[HSE06 + spin-orbit coupling] In0.8125Al0.1875As0.625Sb0.375/In0.375Ga0.625As0.5Sb0.5, (001) orientation, at the in-plane lattice constant of GaSb: barrier height for electrons going from the first layer to the second layer = -0.012 eV, barrier height for holes going from the first layer to the second layer = -0.133 eV, calculated energy gap of the first layer = 0.398 eV, calculated energy gap of the second layer = 0.253 eV
[DFT (r2SCAN)] PdSi on Si(110), with segregated Zn: interfacial energy γ = 0.91 J/m²
[r2SCAN+rVV10 with HSE06 band edges] P21/m Ir4Si5(001) on I-42d ZnGeAs2(100) (remark: this method failed a lab check: a barrier's change between two metals on one substrate): n-type barrier height = 0.64 eV, p-type barrier height = 0.39 eV
[r2SCAN with HSE06 band edges] interface between PdBi2 and diamond (111) (remark: this method failed its lab check): n-type barrier height = 4.25 eV, p-type barrier height = 1.05 eV
[r2SCAN+rVV10 with HSE06 band edges] tetragonal Sr2Nb5O9 (001) deposited on tetragonal Hg2GeSe4 (001) (remark: this method failed a lab check: a barrier's change between two metals on one substrate): n-type barrier height = -0.23 eV, p-type barrier height = 1.35 eV
[r2SCAN+rVV10 with HSE06 band edges] cubic Mo3Ga (111) deposited on indium monoselenide (0001) [P-6m2] (remark: this method failed a lab check: a barrier's change between two metals on one substrate): n-type barrier height = 0.67 eV, p-type barrier height = 0.43 eV
[r2SCAN+rVV10] Pnma CaMnO3(010) on Pm-3m TlCl(100): separation work = 0.62 J/m², closest atomic contact across the interface = 2.33 Å, interface dipole (ID) = 2.64 eV
[r2SCAN+rVV10 with HSE06 band edges] bilayer with MoSTe on top of indium monoselenide (remark: this method failed a lab check: barrier for holes): barrier height for holes going from the bottom layer to the top layer = -1.654 eV
[r2SCAN+rVV10] titanium dioxide (110) (brookite type) with a palladium (001) overlayer (remark: this method failed a lab check: a work of adhesion's change between two substrates): ideal work of separation (W_sep) = 1.18 J/m², work of adhesion (capped at twice the metal surface energy) = 1.18 J/m², angle of contact = 116 °
[r2SCAN+rVV10] pseudobrookite-structured tantalum(V) nitride (011) with a nickel (001) overlayer (remark: this method failed its lab check): ideal work of separation (W_sep) = 2.28 J/m², work of adhesion (capped at twice the metal surface energy) = 2.28 J/m², angle of contact = 103 °
[DFT (r2SCAN)] amorphous SiO2/largely crystalline HfO2 with an oxide layer of Cs, at 3.6×10¹⁴ cations/cm² (remark: a learned potential made the glass; this method failed its lab check): added stack thickness Δt = 2.045 Å, energy per cation relative to the crystalline oxide = -2.216 eV
[r2SCAN+rVV10 with HSE06 band edges] bilayer with MoTeS on top of molybdenum disulfide (remark: this method failed a lab check: barrier for holes): barrier height for holes going from the bottom layer to the top layer = -0.014 eV
[r2SCAN+rVV10 with HSE06 band edges] Pd(001) on Y2O3(110) (bixbyite structure): n-type barrier height = 2.84 eV
[r2SCAN+rVV10] Fm-3m MgO(100) on Fm-3m TaN(100), which rearranged (remark: an idealized interface; this method failed its lab check): reciprocal of the relaxed-ion interface capacitance per unit area = -1.7 m²/F, relaxed-ion interfacial contribution to the equivalent oxide thickness = -0.6 Å
[r2SCAN+rVV10] anti-rutile-structured dititanium nitride (111) with an iridium (111) overlayer (remark: this method failed its lab check): ideal work of separation (W_sep) = 4.55 J/m², work of adhesion (capped at twice the metal surface energy) = 4.55 J/m²
[HSE06 + spin-orbit coupling] InAs1−xPx (x = 0.6875)/InxGa1−xAs (x = 0.6875), (001) orientation, at the in-plane lattice constant of InP: barrier height for electrons going from the first layer to the second layer = -0.261 eV, barrier height for holes going from the first layer to the second layer = -0.282 eV, calculated energy gap of the first layer = 1.020 eV, calculated energy gap of the second layer = 0.477 eV
[DFT (r2SCAN)] interface between calcium disilicide and O-terminated diamond (111): interfacial energy γ = -4.95 J/m²
[r2SCAN+rVV10] tetragonal tin(IV) fluoride (001) with a tetragonal Ba3TiS5 (001) overlayer: separation work = 1.30 J/m², closest atomic contact across the interface = 2.49 Å, interface dipole (ID) = -1.96 eV
[r2SCAN+rVV10 with HSE06 band edges] Fd-3m TiW(111) [bcc (111)] on Fm-3m CaF2(111) (remark: this method failed a lab check: a barrier's change between two metals on one substrate): n-type barrier height = 2.43 eV, p-type barrier height = 7.07 eV
[r2SCAN+rVV10] Mo(110) on MgWO4(−111) (wolframite structure) (remark: this method failed a lab check: a work of adhesion's change between two substrates): ideal work of separation (W_sep) = 1.76 J/m², work of adhesion (capped at twice the metal surface energy) = 1.76 J/m², angle of contact = 118 °
[hybrid DFT (HSE06)] Pt in place of Ni at the interface of NiSi0.5Ge0.5(010) on Si0.5Ge0.5(001), 1.62×10¹⁴ per cm² (remark: an idealized interface; the same calculation in r2SCAN failed its lab check): n-type Schottky barrier height = 0.71 eV, p-type Schottky barrier height = 0.21 eV
[r2SCAN+rVV10] cubic cesium bromide (110) with a hexagonal cadmium (0001) overlayer (remark: this method failed a lab check: work of separation): separation work = 0.34 J/m²
[r2SCAN+rVV10] bilayer with PtSTe on top of zirconium disulfide (remark: unreliable, as it has next to no gap): interlayer binding energy per unit area = 14.88 meV/Å^2, interlayer distance = 3.538 Å, interfacial dipole shift = -0.356 eV
[r2SCAN+rVV10] rhombohedral Ba3Nb2O8 (0001) with an orthorhombic Ag3Sn (100) overlayer (remark: this method failed a lab check: work of separation): separation work = 0.49 J/m²
[r2SCAN+rVV10] W(110) on LaOCl(001) (matlockite structure): interfacial distance = 2.32 Å
[r2SCAN+rVV10 with HSE06 band edges] β-YF3-structured yttrium fluoride (111) with a platinum (001) overlayer: n-type barrier height = 5.06 eV
[hybrid DFT (HSE06)] TiN(111)/Si(111) interface with B substituted for Si, 1.95×10¹⁴/cm² (remark: a lone dopant may differ; an idealized interface; the same calculation in r2SCAN failed its lab check): total energy with the impurity replacing Si in the interior of Si minus that with it at the main interface site = 2.18 eV, energy for Si-site substitution in the third atomic layer of Si with respect to the main interfacial site = 0.85 eV, solute energy relative to the main interface site (Si site, second atomic layer on the Si side) = 0.00 eV
[r2SCAN+rVV10] P21/m ZrSe3(001) on F-43m ScNiSb(110): separation work = 1.04 J/m², closest atomic contact across the interface = 2.41 Å, interface dipole (ID) = 0.76 eV
[r2SCAN+rVV10 with HSE06 band edges] tantalum nitride (10-11) [P-6m2] deposited on mullite-type Bi2Al4O9 (010) (remark: this method failed a lab check: a barrier's change between two metals on one substrate): n-type barrier height = 1.11 eV, p-type barrier height = 2.75 eV
[r2SCAN+rVV10] rhombohedral GST124 (0001) with a CsCl-type PrHg (110) overlayer (remark: this method failed a lab check: work of separation): separation work = 1.41 J/m²
[DFT (r2SCAN)] interface between zirconium dodecaboride and silicon (110): interfacial energy γ = 1.38 J/m²
[r2SCAN+rVV10] orthorhombic AlGaN2 (010) [wurtzite (10-10)] with a B20 PdGa (100) overlayer (remark: this method failed a lab check: work of separation): separation work = 2.07 J/m²